DFT results

compound; system; theory; remark; result
Si (001) (2×1 phase, H-capped elsewhere); "band of the bend of SiH bonded to Cl and two Si (the lower in wavenumber of 2 such; one mode per cell) at the reacting site before the step Cl* + H* → HCl(g) (with both atoms from the first of two neighbouring top atoms that aren't dimerised (SiH-Cl and GeH-H); each site atom also has an outer H), 2.4 nm² supercell"; r²SCAN+rVV10; -; "harmonic wavenumber 653 cm-1; harmonic wavenumber with D in place of H 485 cm-1"
amorphous SiO₂ surface with 4.1 OH groups per nm²; band of the O-H stretch of hydrogen-bonded OH bonded to Si (one mode per cell) at the reacting site after the step O-H* + HfCl4 → O-HfCl3* + HCl, 1.5 nm² supercell; rev-vdW-DF2; "such values missed their lab check in r2SCAN+rVV10; one small patch, and a learned potential made the glass; the product may have lower forms"; harmonic wavenumber 3368 cm-1